Calculated properties

Calculations on Sn₂HfGeO₈ (Cmm2, no. 35) with PBEsol yield a hole mass (harmonic mean over directions) of 1.603 m_e, a shear modulus (Hill average) of 100.3 GPa, a Young's modulus (Hill average) of 259.1 GPa, a Poisson's ratio (Hill average) of 0.291 and a longitudinal speed of sound in a polycrystal of 6.794 km/s. With vdW-DF2, we obtain for ThOHI (R-3m) a hole mass (harmonic mean over directions) of 1.175 m_e, a shear modulus (Hill average) of 20.38 GPa, a Young's modulus (Hill average) of 51.76 GPa, an elastic constant C11 of 128.0 GPa and an elastic constant C12 of 30.72 GPa. Calculations on Sr₂SbI (R-3m, no. 166) with LDA yield a hole mass (harmonic mean over directions) of 0.429 m_e. With LDA, we obtain for MgCaSe₂ (R-3m, no. 166) a hole mass (harmonic mean over directions) of 0.372 m_e, a shear modulus (Hill average) of 38.56 GPa, a Young's modulus (Hill average) of 96.11 GPa, an elastic constant C11 of 111.8 GPa and an elastic constant C12 of 37.03 GPa. Calculations on Mg₂Ba₂Se₃S (Pmm2, no. 25) with r²SCAN yield a hole mass (harmonic mean over directions) of 0.651 m_e, a highest zone-centre vibration of the computed cell of 308.0 cm⁻¹ and an energy of mixing from BaMgS2 and BaMgSe2 in the Pmmn structure of -9.129 meV/atom. Calculations on Sr3OS2 (P-3m1) with WC yield a hole mass (harmonic mean over directions) of 0.552 m_e. With OFR2, we obtain for KTlSe3 (Cmc21) a hole mass (harmonic mean over directions) of 0.768 m_e. Calculations on SbGaF₆ (R-3, no. 148) with PBEsol (remark: doubtful) yield a hole mass (harmonic mean over directions) of 1.897 m_e.